Calculated properties

porous methylated silica glass (SiCOH) containing two CH3 groups per three Si (modeled by Si27C18O45H54), one H2 molecule by PBE0-D3(BJ) on r2SCAN+rVV10 geometries (remark: not checked against measurements; the glass is a bond-switching model; in some cells a lower path may be missing, or the gas only turns or shifts at the saddle, or the top is approximate, as no saddle converged, or one of the path's saddles is unconfirmed, so the barrier may be too low) => median percolation barrier for permeation through 5 glass cells, each measured from the free gas -0.07 eV, median diffusion barrier over 5 cells (highest point on the lowest-barrier path through the glass, relative to the lowest-energy site) 0.05 eV
SiO2 (amorphous), one NH3 molecule by r2SCAN+rVV10 (remark: not checked against measurements; a learned potential made the glass; in some cells a lower path may be missing) => median percolation barrier for permeation through 5 glass cells, each measured from the free gas 0.15 eV, permeation barrier height ΔE‡ + ΔZPE (highest point of the easiest path through the glass minus the free gas, median of 5 cells) 0.28 eV, median diffusion barrier over 5 cells (highest point on the lowest-barrier path through the glass, relative to the lowest-energy site) 0.78 eV, median ZPE-corrected diffusion barrier over 5 cells, from the most stable site to the highest point of the easiest path through the amorphous network 0.73 eV